{"formula": "Pd7Ni", "sg": "Fm-3m", "xc": "PBEsol", "lattice constant a [Å]": 7.676}